DFT results

Zn3Al2S5Se (R3, rhombohedral), +1% biaxial strain parallel to (0001)
functional: GGA-PBEsol
harmonic average of the effective mass of holes over crystal directions: 1.153 m₀
median energy of optical excitations: 6.021 eV
energy relative to the unstrained structure: 0.981 meV atom⁻¹
⟨σ_∥⟩ (tension positive): 0.958 GPa